First-principles data

formula  space group  case  functional  calculated band gap [eV]
Fe2Pt3Pd7  C2/m, No. 12  -  hybrid DFT (HSE06)  0.00
HfAg4Zn  F-43m  on the lattice of HfLi4Zn  DFT (LDA)  0.00
wolframite InTaO4  P2/c, No. 13  uniaxial ε_[100] = -3%, ε⊥ = 0  HSE06@PBE  5.66
LiYTi2O6  R3, No. 146  constrained to the LiScTi2O6 lattice  DD-RSH-CAM  5.96